cubic Ir6Ti2B (space group #225)
functional: PET-OMat-S (machine-learned potential)
lowest optical phonon frequency at Γ (imaginary shown as negative): 82.64 cm^-1

AuPd2AgSn2 (space group P3m1)
functional: PBEsol
lowest optical phonon frequency at Γ (imaginary shown as negative): 49.29 cm^-1

hexagonal ScYCTe (space group #186)
functional: HSE06
lowest optical phonon frequency at Γ (imaginary shown as negative): 76.75 cm^-1

tetragonal AlIn2Sc4N7 (space group #107)
functional: MACE-MPA-0 (machine-learned potential)
lowest optical phonon frequency at Γ (imaginary shown as negative): -198.7 cm^-1

tetragonal SnMgTe2 (space group #129)
functional: SOGGA
lowest optical phonon frequency at Γ (imaginary shown as negative): 22.42 cm^-1
reflectivity at 589 nm: 60.66 %
589 nm extinction coefficient: 3.957
index of refraction at 193 nm: 1.111
193 nm extinction coefficient: 2.403

monoclinic Hg2SiGe2 (space group #8)
functional: PET-OMAD-S (machine-learned potential)
lowest optical phonon frequency at Γ (imaginary shown as negative): 12.95 cm^-1

cubic In2Ge (space group #225)
functional: r²SCAN
lowest optical phonon frequency at Γ (imaginary shown as negative): 96.95 cm^-1

tetragonal Al6CrZr (space group #123)
functional: PET-OMat-S (machine-learned potential)
lowest optical phonon frequency at Γ (imaginary shown as negative): 140.9 cm^-1

triclinic C26H10N4 (space group #2), P = 8 GPa
functional: r²SCAN+D3(BJ)
lowest optical phonon frequency at Γ (imaginary shown as negative): 62.73 cm^-1

Zr3CrAl3Si2 (space group P-62m)
functional: PBEsol
lowest optical phonon frequency at Γ (imaginary shown as negative): 94.25 cm^-1

Ga2Al4Sb3As3 (space group Cm)
functional: MACE-MPA-0 (machine-learned potential)
lowest optical phonon frequency at Γ (imaginary shown as negative): 49.56 cm^-1

hexagonal AgCa2LiP2 (space group #187)
functional: PBEsol
lowest optical phonon frequency at Γ (imaginary shown as negative): 29.46 cm^-1